Computed values

## RbIF6 [R-3]
DFT-r2SCAN results
Rb 4p electron count per atom (filled states): 6.0
centroid of the occupied Rb 4p PDOS (E_VBM = 0): -8.07 eV
I 5p electron count per atom (filled states): 1.7
centroid of the occupied I 5p PDOS (E_VBM = 0): -6.66 eV
F 2p electron count per atom (filled states): 5.5
centroid of the occupied F 2p PDOS (E_VBM = 0): -3.41 eV

## Fe2RhAu [P4/mmm]
DFT-r2SCAN results
Fe 3d electron count per atom (filled states): 6.5
normalized first moment of the occupied Fe 3d projected density of states about E_F: -3.15 eV
Rh 4d electron count per atom (filled states): 8.5
normalized first moment of the occupied Rh 4d projected density of states about E_F: -2.53 eV
Au 5d electron count per atom (filled states): 9.6
normalized first moment of the occupied Au 5d projected density of states about E_F: -5.43 eV

## AgMnP2S6 [C2]
r2SCAN+rVV10 results
Ag 4d electron count per atom (filled states): 9.8
centroid of the occupied Ag 4d PDOS (E_VBM = 0): -3.27 eV
Mn 3d electron count per atom (filled states): 5.3
centroid of the occupied Mn 3d PDOS (E_VBM = 0): -3.27 eV
P 3p electron count per atom (filled states): 2.9
S 3p electron count per atom (filled states): 4.6

## Zr3NiPd3As4 [Pm]
DFT-r2SCAN results
As 4s electron count per atom (filled states): 1.5
normalized first moment of the occupied As 4s projected density of states about E_F: -12.07 eV
As 4p electron count per atom (filled states): 3.7
normalized first moment of the occupied As 4p projected density of states about E_F: -4.12 eV

## Ti4NbRu [C2/m]
DFT-r2SCAN results
Ti 3d electron count per atom (filled states): 2.9
normalized first moment of the occupied Ti 3d projected density of states about E_F: -1.49 eV
Nb 4d electron count per atom (filled states): 4.5
normalized first moment of the occupied Nb 4d projected density of states about E_F: -1.80 eV
Ru 4d electron count per atom (filled states): 7.4
normalized first moment of the occupied Ru 4d projected density of states about E_F: -2.85 eV

## C10H13NO6 [P1]
r2SCAN+rVV10 results
N 2p electron count per atom (filled states): 3.9
centroid of the occupied N 2p PDOS (E_VBM = 0): -7.23 eV

## Mg12Ga6Sn [R-3]
DFT-r2SCAN results
Sn 5p electron count per atom (filled states): 4.1
normalized first moment of the occupied Sn 5p projected density of states about E_F: -2.95 eV

## NaMg(SO4)F [C2/c]
DFT-r2SCAN results
S 3p electron count per atom (filled states): 1.2
centroid of the occupied S 3p PDOS (E_VBM = 0): -6.00 eV
O 2p electron count per atom (filled states): 5.0
centroid of the occupied O 2p PDOS (E_VBM = 0): -2.64 eV
F 2p electron count per atom (filled states): 5.9
centroid of the occupied F 2p PDOS (E_VBM = 0): -2.68 eV

## Hf2PdAl3 [P63/mmc]
DFT-r2SCAN results
Hf 5d electron count per atom (filled states): 3.1
normalized first moment of the occupied Hf 5d projected density of states about E_F: -1.83 eV
Pd 4d electron count per atom (filled states): 9.2
normalized first moment of the occupied Pd 4d projected density of states about E_F: -3.99 eV
Al 3p electron count per atom (filled states): 2.3
normalized first moment of the occupied Al 3p projected density of states about E_F: -3.46 eV

## TlMnBr3 [Pnma]
r2SCAN+U+rVV10 results
Tl 6s electron count per atom (filled states): 1.9
centroid of the occupied Tl 6s PDOS (E_VBM = 0): -3.62 eV
Tl 6p electron count per atom (filled states): 0.9
Mn 3d electron count per atom (filled states): 5.2
centroid of the occupied Mn 3d PDOS (E_VBM = 0): -3.42 eV
Br 4p electron count per atom (filled states): 5.5

## BaNiZnGa2 [P4/mmm]
DFT-r2SCAN results
Ga 4s electron count per atom (filled states): 1.5
normalized first moment of the occupied Ga 4s projected density of states about E_F: -6.29 eV
Ga 4p electron count per atom (filled states): 2.5
normalized first moment of the occupied Ga 4p projected density of states about E_F: -2.74 eV

## SrPtCl6 [C2/c]
r2SCAN+rVV10 results
Pt 5d electron count per atom (filled states): 8.0
centroid of the occupied Pt 5d PDOS (E_VBM = 0): -3.55 eV
Cl 3p electron count per atom (filled states): 5.4
centroid of the occupied Cl 3p PDOS (E_VBM = 0): -2.08 eV